DFT results

r2SCAN predicts that Pb2Pa2O7 [Cmmm] has a Pa–O nearest-neighbor distance of 2.22 Å and a Pb–O nearest-neighbor distance of 2.36 Å.

r2SCAN+U+rVV10 predicts that Li2MnSnCl8 [P2/m] has a Li–Cl nearest-neighbor distance of 2.39 Å, a Mn–Cl nearest-neighbor distance of 2.42 Å and a Sn–Cl nearest-neighbor distance of 2.44 Å.

r2SCAN gives Y4Mg3Co2 [P2/m] a minimum Co–Co interatomic distance of 2.29 Å, an Y–Co nearest-neighbor distance of 2.74 Å, a Mg–Co nearest-neighbor distance of 3.08 Å and a minimum Mg–Mg interatomic distance of 3.14 Å.

r2SCAN predicts that NiGaAl4 [I4_1/amd] has a Ni–Al nearest-neighbor distance of 2.44 Å and a Ga–Al nearest-neighbor distance of 2.60 Å.

r2SCAN predicts that Sc2Cr4Co3C3 [C2/c] has a Cr–C nearest-neighbor distance of 1.93 Å, a Sc–C nearest-neighbor distance of 2.28 Å and a minimum Co–Co interatomic distance of 2.52 Å.

r2SCAN+U gives CrSbO4 [Cmmm] a Sb–O nearest-neighbor distance of 1.95 Å and a Cr–O nearest-neighbor distance of 1.98 Å.

r2SCAN+rVV10 gives ZrSeCl [Pmmn] a Zr–Cl nearest-neighbor distance of 2.59 Å and a Zr–Se nearest-neighbor distance of 2.66 Å.

r2SCAN gives VNiB [Cmcm] a minimum B–B interatomic distance of 1.74 Å, a Ni–B nearest-neighbor distance of 2.11 Å and a V–B nearest-neighbor distance of 2.24 Å.

r2SCAN+rVV10 predicts that KCuSbCl6 [P1] has a Cu–Cl nearest-neighbor distance of 2.25 Å, a Sb–Cl nearest-neighbor distance of 2.46 Å and a K–Cl nearest-neighbor distance of 3.08 Å.

r2SCAN+rVV10 predicts that RbCdAuS2 [Pcca] has an Au–S nearest-neighbor distance of 2.31 Å, a Cd–S nearest-neighbor distance of 2.60 Å and a Rb–S nearest-neighbor distance of 3.37 Å.

r2SCAN predicts that LaAgIn6 [Cmmm] has an Ag–In nearest-neighbor distance of 2.86 Å, a minimum In–In interatomic distance of 3.03 Å and a La–In nearest-neighbor distance of 3.37 Å.

r2SCAN+rVV10 gives SrAs2 [Pnma] a minimum As–As interatomic distance of 2.52 Å and a Sr–As nearest-neighbor distance of 3.21 Å.

r2SCAN gives La2AuGe3 [C2/m] a minimum Ge–Ge interatomic distance of 2.51 Å, an Au–Ge nearest-neighbor distance of 2.54 Å and a La–Ge nearest-neighbor distance of 3.13 Å.

r2SCAN+rVV10 predicts that Er2GeCl2 [P-3m1] has an Er–Cl nearest-neighbor distance of 2.78 Å and an Er–Ge nearest-neighbor distance of 2.80 Å.

r2SCAN predicts that Sr2GdPaO6 [Fm-3m] has a Pa–O nearest-neighbor distance of 2.15 Å, a Gd–O nearest-neighbor distance of 2.24 Å and a Sr–O nearest-neighbor distance of 3.10 Å.

r2SCAN gives FePt3Cu2 [Cmmm] a Fe–Pt nearest-neighbor distance of 2.61 Å and a Pt–Cu nearest-neighbor distance of 2.63 Å.